LAK run on Hf2V2TiN5 (Immm, #71) finished: calculated band gap = 0.00 eV
DFT (PBEsol) run on Ca4CTeI2(010) surface (C2/m, #12), 4.2 Å thick film (remark: doubtful: it includes the strain energy of another functional's geometry) finished: surface energy σ = 0.51 J m-2
PET-MAD-S 1.6+D3(BJ) (machine-learned potential) run on ordered In0.8Al0.2Sb(100) surface (Imm2, #44), 9.1 Å thick film finished: surface energy σ = 0.60 J m-2
PET-OMat-S+D3(BJ) (machine-learned potential) run on AlIn3Ga2Se4S2 (Cm) finished: G_Hill = 14.64 GPa, Young's modulus (Voigt–Reuss–Hill average) = 37.30 GPa, largest normal-mode wavenumber at the simulation cell's Brillouin-zone center = 399.7 cm-1, E_mix (ref. In2GaSe2S and Al2GaSe2S, both Cm) = -8.423 meV atom⁻¹
PET-MAD-S 1.6 (machine-learned potential) run on AlIr (R-3m), neutral H interstitial, 32-atom cell, Al-rich finished: defect formation enthalpy ΔHf = 0.80 eV
DFT (PBE) run on HfTiO4 (C2/m), (100) surface, 10.1 Å film (remark: doubtful: it includes the strain energy of another functional's geometry) finished: surface energy σ = 0.90 J m-2
hybrid DFT (HSE06) run on ordered Mg0.8Zn0.2O, (100)-oriented film, t_film ≈ 9 Å, surface ∥ parent {211}_cubic finished: EA = 4.04 eV
SCAN run on Hf2CSn MAX phase (P6_3/mmc, #194) (remark: doubtful) finished: DOS near EF (about ±0.4 eV) = 0.299 states/eV per atom
DFT (LDA) run on ordered W0.5Mo0.5SeTe (Pm, #6) (remark: doubtful: the average over energy may be far from the value at the Fermi level itself, and can even change the other way) finished: DOS near EF (about ±0.4 eV) = 0.310 states/eV per atom
PBE+D3 run on In2AlAs2Sb(100) surface (Imm2, #44), 4.4 Å thick film finished: ionization potential (IP) = 5.09 eV
PET-OMAD-S (machine-learned potential) run on Cd3S2Se (P-3m1, #164) finished: formation energy from the elements = -0.51 eV atom⁻¹
DFT (PBE) run on ordered Sn0.75Si1.25C (Pm, #6) finished: formation energy from the elements = 0.56 eV atom⁻¹